{"formula": "Ag3HfCl7", "sg": "Cm", "xc": "SevenNet-l3i5 (machine-learned potential)", "remark": "doubtful: it relaxed to a cell whose proportions differ from the given one's by over 8%; without LO-TO splitting", "highest zone-center phonon frequency [cm⁻¹]": 340}
{"formula": "NbPt", "sg": "Pnma", "xc": "PBEsol", "remark": "without LO-TO splitting", "highest zone-center phonon frequency [cm⁻¹]": 236}